Simulation summary

Ba<sub>7</sub>CaPb<sub>16</sub> (#6) | PET-MAD-S 1.6 (machine-learned potential) | isotropic shear modulus μ (Hill approximation) 11.89 GPa | Hill-averaged Young's modulus 30.31 GPa | maximum zone-centre phonon frequency ω<sub>max</sub> of the modelled cell 131.3 cm^-1 | energy relative to the composition-weighted average of BaPb<sub>2</sub> and CaPb<sub>2</sub> in their Pnma forms 4.369 meV/atom | isotropic Poisson ratio (VRH) 0.275 | longitudinal sound velocity v<sub>l</sub> (polycrystalline) 2.189 km s⁻¹